Q: What does DFT-PBEsol give for ordered Sn0.1Si0.4Ge0.5 (I-4m2, tetragonal) (uniaxially strained by -1% along [110]) (remark: doubtful: the gap is so narrow that the bands may be crossed or inverted)?
A: The computed bandgap is 0.11 eV.

Q: What does DFT-HSE06 give for ScAlO3 (scandium orthoaluminate) (R3c, rhombohedral)?
A: The computed bandgap is 6.71 eV.

Task: estimate the DFT-HSE06 result for LiBiGe2O6 (P4/mmm, tetragonal).
Answer: computed bandgap 2.20 eV

Task: estimate the DFT (LDA) result for CsTe2Se6 (R-3m).
Answer: computed bandgap 0.00 eV